formula & space group & method & result \\
\hline
Ta2Nb7 & C2/m, monoclinic & HSE & lowest ω_opt(Γ) (< 0 if imaginary) 66.37 cm-1 \\
MgAg2SiS4 & I-4, tetragonal & r²SCAN & lowest ω_opt(Γ) (< 0 if imaginary) 31.79 cm-1; average electronic part of the relative permittivity 5.243; orientationally averaged refractive index in the long-wavelength limit 2.290; refractive index difference n_e − n_o -0.076 \\
Na2MgSiSe4 & I-42m & r²SCAN & lowest ω_opt(Γ) (< 0 if imaginary) 65.71 cm-1; average electronic part of the relative permittivity 4.937; orientationally averaged refractive index in the long-wavelength limit 2.222; refractive index difference n_e − n_o 0.133 \\
MgHg3SSe2Te & Cm, monoclinic & GGA-PBEsol & lowest ω_opt(Γ) (< 0 if imaginary) 23.59 cm-1 \\